Formula	Symmetry	Case	Method	Remark	Formation energy per atom [eV per atom]	expt.
tetragonal CuAl<sub>5</sub>	#123	-	r²SCAN	-	-0.06	-
Pt10CdIn	Cmmm	1 + 1 superlattice	GGA-PBEsol	-	-0.18	-
monoclinic Mg<sub>2</sub>YLuAu<sub>4</sub>Zn<sub>4</sub>	#13	2/2 superlattice	r²SCAN	-	-0.60	-
orthorhombic ZrTiS<sub>2</sub>	#51	1/1 superlattice	r²SCAN	-	-1.65	-
monoclinic MgPb<sub>2</sub>SnSe<sub>2</sub>S<sub>2</sub>	#8	1/1 superlattice	r²SCAN	-	-0.79	-
tetragonal Li<sub>4</sub>Ni	#139	-	BEEF-vdW	doubtful: it includes the strain energy of another functional's geometry	0.03	-
ZnRuPt3	P2/m	1 + 1 superlattice	MS1	doubtful: it includes the strain energy of another functional's geometry	-0.03	-
MgCu2SnSe4	P-42m	-	MACE-MPA-0 (machine-learned potential)	-	-0.52	-
monoclinic K<sub>2</sub>CAs<sub>2</sub>	#12	-	AM05	doubtful: it includes the strain energy of another functional's geometry	0.08	-
hexagonal AgPtB	#187	2/2 superlattice	HSE	doubtful: it includes the strain energy of another functional's geometry	0.28	-
trigonal SnPbMg<sub>2</sub>Se<sub>2</sub>Te<sub>2</sub>	#156	2/2 superlattice	PET-OMat-S (machine-learned potential)	-	-0.67	-
orthorhombic Mg<sub>2</sub>SnGeO<sub>6</sub>	#38	2/2 superlattice	r²SCAN	-	-2.22	-
TaAs	Pnma	-	r²SCAN	-	-0.59	-
tetragonal HfTiAg<sub>2</sub>	#99	1/1 superlattice	r²SCAN-L	doubtful: it includes the strain energy of another functional's geometry	-0.03	-
MoFe3Co	Cm	-	MACE-MPA-0 (machine-learned potential)	-	0.08	-
tetragonal TiNb<sub>2</sub>Cd	#131	-	HSE	-	0.15	-
cubic Zr<sub>6</sub>CdIn	#210	2/2 superlattice	revTPSS	doubtful: it includes the strain energy of another functional's geometry	-0.20	-
tetragonal BaSrAu<sub>3</sub>Al<sub>4</sub>As	#115	2/2 superlattice	HSE	-	-0.62	-
orthorhombic FeCo<sub>3</sub>Ga<sub>2</sub>	#65	-	WC	doubtful: it includes the strain energy of another functional's geometry	-0.21	-
monoclinic KNaNbCl<sub>2</sub>Br<sub>4</sub>	#12	2/2 superlattice	SevenNet-0 (machine-learned potential)	-	-1.45	-
orthorhombic YbNiPtAs<sub>2</sub>	#67	1/1 superlattice	r²SCAN	doubtful	-0.72	-
cubic Ti<sub>3</sub>Zn	#221	-	MACE-MPA-0 (machine-learned potential)	-	-0.11	-
YRh	P63/mmc	-	r²SCAN+rVV10	-	-0.77	YRh (Pm-3m): formation enthalpy = -152 kJ/mol (298 K, high temperature calorimetry)
trigonal PdCuIn<sub>2</sub>Bi	#156	-	r²SCAN	-	-0.12	-
Zr2PdAuGa2	P-6m2	1 + 1 superlattice	LAK	-	-0.61	-
orthorhombic Ba<sub>2</sub>Ca<sub>2</sub>Mg<sub>3</sub>Cd	#69	1/1 superlattice	PBEsol+D3(BJ)	doubtful: it includes the strain energy of another functional's geometry	-0.06	-
trigonal La<sub>2</sub>CoNi	#164	1/1 superlattice	MACE-MPA-0 (machine-learned potential)	-	-0.18	-
hexagonal WAl<sub>5</sub>	#182	-	GGA-PBEsol	-	-0.16	-
CeCoSiH	P4/nmm	-	AM05	doubtful: it includes the strain energy of another functional's geometry	-0.71	-
PdAgAuSe	Amm2	1 + 1 superlattice	PET-OMAD-S (machine-learned potential)	-	-0.04	-
orthorhombic YZrCo<sub>2</sub>Al	#44	-	r²SCAN+rVV10	doubtful: it includes the strain energy of another functional's geometry	-0.30	-
tetragonal Ti<sub>2</sub>Pt	#139	-	PET-OMat-S (machine-learned potential)	-	-0.70	-